Q: What does an index that was given by hand give for Mg2Si [Fm-3m] (gap: HSE06, wavelength: 365, period: 100, width: 30, height: 150) (remark: with an index that was given by hand)?
A: The wire-grid extinction ratio at 365 nm is 37.3 dB, the wire-grid transmittance at 365 nm is 72 %, the film's refractive index n at 365 nm is 2.51 and the film's extinction coefficient k at 365 nm is 4.39.

Q: What does Meep, on r2SCAN give for Pt8Mn [I4/mmm, tetragonal]?
A: The wire-grid extinction ratio at 365 nm is 29.5 dB and the wire-grid transmittance at 365 nm is 70 %.

Q: What does Meep, on r2SCAN+rVV10 give for BiRhMg [Pnma, orthorhombic]?
A: The wire-grid extinction ratio at 365 nm is 25.9 dB and the wire-grid transmittance at 365 nm is 65 %.

Q: What does Meep, on r2SCAN give for Cu3La [Cmcm, orthorhombic]?
A: The wire-grid extinction ratio at 365 nm is 23.5 dB and the wire-grid transmittance at 365 nm is 65 %.

Q: What does Meep, on r2SCAN+rVV10 with the gap of HSE06 give for Sn2ZnMgAs4 [I-4, tetragonal]?
A: The wire-grid extinction ratio at 365 nm is 22.5 dB and the wire-grid transmittance at 365 nm is 69 %.

Task: estimate the Meep, on r2SCAN result for Pt7Mn [Fm-3m, cubic].
Answer: wire-grid extinction ratio at 365 nm 27.2 dB and wire-grid transmittance at 365 nm 69 %

Q: What does Meep, on r2SCAN with the gap of HSE06 give for Sn2Te5 [C2/m, monoclinic]?
A: The wire-grid extinction ratio at 365 nm is 34.2 dB and the wire-grid transmittance at 365 nm is 66 %.

Task: estimate the Meep, on r2SCAN result for W3P [I-42m, tetragonal].
Answer: wire-grid extinction ratio at 365 nm 37.4 dB and wire-grid transmittance at 365 nm 65 %

Q: What does Meep, on r2SCAN+U with the gap of HSE06 give for V2FeAgO7 [P-1, triclinic]?
A: The wire-grid extinction ratio at 365 nm is 2.8 dB and the wire-grid transmittance at 365 nm is 91 %.

Task: estimate the Meep, on r2SCAN+rVV10 result for Zn9Mg2Pr3 [Immm, orthorhombic].
Answer: wire-grid extinction ratio at 365 nm 25.1 dB and wire-grid transmittance at 365 nm 66 %

Q: What does Meep, on r2SCAN give for Y4PtAl [F-43m]?
A: The wire-grid extinction ratio at 365 nm is 19.4 dB and the wire-grid transmittance at 365 nm is 63 %.

Q: What does Meep, on r2SCAN with the gap of HSE06 give for Ti2MnS6 [P-3m1, trigonal]?
A: The wire-grid extinction ratio at 365 nm is 16.0 dB and the wire-grid transmittance at 365 nm is 69 %.

Q: What does Meep, on r2SCAN give for AlFe2Ho [Pmma, orthorhombic]?
A: The wire-grid extinction ratio at 365 nm is 28.9 dB and the wire-grid transmittance at 365 nm is 67 %.

Task: estimate the Meep, on r2SCAN result for TlNi2Sc2 [P4/mbm, tetragonal].
Answer: wire-grid extinction ratio at 365 nm 28.1 dB and wire-grid transmittance at 365 nm 66 %

Task: estimate the Meep, on r2SCAN result for Ti4TaC4 [I4/m].
Answer: wire-grid extinction ratio at 365 nm 29.9 dB and wire-grid transmittance at 365 nm 65 %

Q: What does Meep, on r2SCAN give for PtSmSi [I4_1md, tetragonal]?
A: The wire-grid extinction ratio at 365 nm is 16.1 dB and the wire-grid transmittance at 365 nm is 68 %.

Task: estimate the Meep, on r2SCAN+rVV10 result for SrN2 [I4/mmm, tetragonal].
Answer: wire-grid extinction ratio at 365 nm -1.1 dB and wire-grid transmittance at 365 nm 33 %

Task: estimate the Meep, on r2SCAN result for Ti4HfN4 [C2/m, monoclinic].
Answer: wire-grid extinction ratio at 365 nm 15.1 dB and wire-grid transmittance at 365 nm 59 %

Task: estimate the Meep, on r2SCAN with the gap of HSE06 result for VTiO3 [R3c, rhombohedral].
Answer: wire-grid extinction ratio at 365 nm 0.4 dB and wire-grid transmittance at 365 nm 89 %

Q: What does Meep, on r2SCAN give for GaZnGd [P6_3/mmc, hexagonal]?
A: The wire-grid extinction ratio at 365 nm is 27.0 dB and the wire-grid transmittance at 365 nm is 65 %.

Task: estimate the Meep, on r2SCAN result for Ho4NaS5 [Immm, orthorhombic].
Answer: wire-grid extinction ratio at 365 nm 2.5 dB and wire-grid transmittance at 365 nm 85 %

Task: estimate the Meep, on r2SCAN result for Sc2ZnGe2 [P4/mbm].
Answer: wire-grid extinction ratio at 365 nm 31.9 dB and wire-grid transmittance at 365 nm 65 %

Q: What does Meep, on r2SCAN give for GeTe2 [P-3m1]?
A: The wire-grid extinction ratio at 365 nm is 23.0 dB and the wire-grid transmittance at 365 nm is 72 %.

Q: What does Meep, on r2SCAN give for BiZr3N [Cmcm, orthorhombic]?
A: The wire-grid extinction ratio at 365 nm is 29.2 dB and the wire-grid transmittance at 365 nm is 65 %.